Sc3In5 (Cmmm), neutral In vacancy (site 3 of 3), 32-atom cell by r2SCAN+SOC → density of states within about 0.4 eV of the Fermi energy 0.611 states/eV per atom
Pt2GeBi (Pbcm, orthorhombic) by DFT-r2SCAN → E_form -0.3 eV per atom
ReO3 (P6/mmm), (10-10) surface, 6.2 Å film by DFT-r2SCAN → density of states within about 0.2 eV of the Fermi energy 0.272 states/eV per atom
SnZnCa (F-43m, cubic), V_Sn^0, 24-atom supercell by r2SCAN+SOC → density of states within about 0.4 eV of the Fermi energy 0.196 states/eV per atom
(11-20) VTi3C2Sb2 surface (P3m1, trigonal), 4.8 Å thin film by DFT-HSE06 → calculated E_g 0.0 eV
Fe2P2O7 (P21/c), neutral O interstitial, 44-atom cell by r2SCAN0 → calculated occupied-unoccupied gap 2.201 eV, net spin magnetic moment per cell 34 μ_B, largest local spin magnetic moment μ_spin 4.197 μ_B
TiTa2NbMo4 (R-3m) by DFT-PBEsol → E_form -0.1 eV per atom
Ge3SSeTe (Cm, monoclinic), S_Se^0, 24-atom supercell by HSE06@PBE → calculated largest gap near E_F 0.609 eV, calculated occupied-unoccupied gap 0.609 eV
β-LiSn (I41/amd), neutral Sn vacancy (site 1 of 2), 24-atom cell, Li-rich by DFT-HSE06 (remark: doubtful: it includes the strain energy of another functional's geometry) → energy of formation 0.5 eV
TaNbC2 (P4/nmm) by MACE-MPA-0 (machine-learned potential) → atomic volume 11 Å^3/atom
(100) CdCaBaAs2 surface (Cmc21, orthorhombic), 4.4 Å thin film by DFT (LDA) → E_vac − E_VBM 2.8 eV
TiSn3S2Se6 (Cm), sheet, 2 layers by MS-B86bl (remark: doubtful) → E_vac − E_VBM 5.9 eV
chalcostibite copper antimony disulphide (Pnma, orthorhombic), Ti_Cu, 25% Ti substitution by SCAN0 (remark: doubtful: the run may have ended in a false, metastable or unconverged electronic or spin state) → calculated occupied-unoccupied gap 0.000 eV, net spin magnetic moment per cell 0.250 μ_B, largest local spin magnetic moment μ_spin 0.294 μ_B
stannite SnHgCu2S4, Se_Sn, 1 of 5 replaced by DFT-r2SCAN → substitutional energy 2.8 eV
Au3NiKC6N6 (P312, trigonal), B_C, 1 of 12 replaced by DD-RSH-CAM (remark: doubtful) → calculated largest gap near E_F 2.606 eV
GaCrB2O6 (R-3, rhombohedral), Si_B, 1 of 8 replaced by PBEsol+U → net spin magnetic moment per cell 13 μ_B, largest local spin magnetic moment μ_spin 3.367 μ_B
Sc4AgCu (P4/mmm) by r2SCAN+D3(BJ) → atomic volume 20 Å^3/atom
PdGeS2Te (C2/m, monoclinic) by GLLB-SC (remark: doubtful) → electron effective mass m* 0.35 m_e
V2TiZrN4 (R-3m, rhombohedral), B_N (next to 3 Ti and 3 Zr), 4.17% B substitution by r2SCAN+D3(BJ) (remark: doubtful: the cells may differ in a second way, such as a distortion that only some of them made, so their differences needn't come from the stated change) → density of states within about 0.4 eV of the Fermi energy 0.532 states/eV per atom
Pt4In (I4/m), (100) surface, 6.3 Å film by mBEEF (remark: doubtful: it includes the strain energy of another functional's geometry) → surface energy per unit area 1.5 J m⁻²
(110) RhSrKH6 surface (F-43m, cubic), 8.1 Å thin film by PET-OMat-S (machine-learned potential) → surface energy per unit area 0.4 J m⁻²
Hf3Ti4C3N4 (I4mm, tetragonal), O_N (site 2 of 4), 12.5% O substitution by DFT-r2SCAN → lattice constant a 3.139 angstrom, unit-cell parameter c 30.83 angstrom, ⟨d⟩ from the doped site to its 6 NNs 2.256 angstrom, atomic volume change ΔΩ/Ω_0 0.083 %
Zr2Co (I4/mcm) by DFT-r2SCAN → lattice constant a 6.295 angstrom, unit-cell parameter c 5.566 angstrom [experiment: a = 6.367, c = 5.513 Å (CuAl2 type)]
(100) IrLaMgGe2 surface (I-4m2, tetragonal), 10.4 Å thin film by rev-vdW-DF2 → WF 3.8 eV
W4STe7 (Cm), neutral S interstitial, 24-atom cell, from the pure elements by DFT-HSE06 (remark: doubtful: it includes the strain energy of another functional's geometry) → energy of formation 1.7 eV
Ti3Ni, (001) film, about 8 Å thick by v2-sregTM → density of states within about 0.2 eV of the Fermi energy 1.434 states/eV per atom
Co2Ni8Zn (C2/m) by DFT-HSE06 → density of states within about 0.4 eV of the Fermi energy 0.308 states/eV per atom, spin polarization near the Fermi level -30.69 %, largest local spin magnetic moment μ_spin 2.159 μ_B
IrTaSi (Pnma, orthorhombic), Ir_Si^0, 24-atom supercell by BLYP → density of states within about 0.4 eV of the Fermi energy 0.411 states/eV per atom
Si5C (P-3m1, trigonal), Ge_C, 1 of 6 replaced by revTPSS → density of states within about 0.4 eV of the Fermi energy 0.095 states/eV per atom
(110) IrFr3F6 surface (Fm-3m, cubic), 13.6 Å thin film by DFT-HSE06 (remark: doubtful: the cells may differ in a second way, such as a distortion that only some of them made, so their differences needn't come from the stated change) → surface energy per unit area 0.2 J m⁻²
Al15Ag2NiTi3 (Cm, monoclinic) by DFT (LDA) → density of states within about 0.4 eV of the Fermi energy 0.501 states/eV per atom
B-ditantalum pentoxide, V_O^0 (site 3 of 3), 28-atom supercell by DD-RSH-CAM → calculated largest gap near E_F 2.947 eV, calculated occupied-unoccupied gap 1.705 eV [experiment: undoped Ta2O5 (phase not stated): band gap = 4.2 eV (300 K)]